Calculated properties

Compound & Space group & Functional & Result \\
\hline
MgPd2In2 & P-3m1 & r²SCAN & states at the Fermi level per eV per atom of its element (Pd 4d) 0.16; states at the Fermi level per eV per atom of its element (In 5s) 0.070; states at the Fermi level per eV per atom of its element (In 5p) 0.44 \\
Ni₄CaC & P6/mmm, no. 191 & r²SCAN & volume 12.0 Å³/atom \\
Pt₃RuLa₂Ge₄ & P4̄m2, no. 115 & r²SCAN & resistivity times mean free path along worst axis 136 ×10⁻¹⁶ Ω m² \\
Cd3Sc2Ge3O12 & Ia-3d & r2SCAN shifted to the HSE06 gap & onset of direct absorption at 10 per μm 5.21 eV; direct absorption at 589 nm 0.00 per μm; efficiency of an ideal solar cell 0.5 μm thick by direct absorption 0.0 % \\
Mo₆VNb & P4/mmm, no. 123 & r²SCAN & volume 15.6 Å³/atom \\
Mg4In3Sn2 & P-1 & r²SCAN & permittivity at 633 nm (ε1) -29; permittivity at 633 nm (ε2) 27 \\
SrPt2AlSi & P4/nmm & r²SCAN & volume 19.0 Å³/atom \\
YAgAu2Al2 & P-3m1 & r²SCAN & resistivity times mean free path along worst axis 17.5 ×10⁻¹⁶ Ω m² \\
Al₂Fe₉Nb & P4/mmm, no. 123 & r²SCAN & width of hyperbolic range 0.00 eV; mean interband ε2 from 800 to 2500 nm 51 \\
IrNi₃Co₂ & Cmmm, no. 65 & r²SCAN & log moment slope with log volume 0.70; hydrostatic bulk modulus 231 GPa \\
ZnAuHf & P6̄2m, no. 189 & r²SCAN & mean Bader basin volume (Hf) 14.1 Å³; mean Bader basin volume (Au) 24.5 Å³; mean Bader basin volume (Zn) 14.6 Å³ \\
Ga₂ZnSr & Pnma, no. 62 & r²SCAN & calculated band gap 0.00 eV \\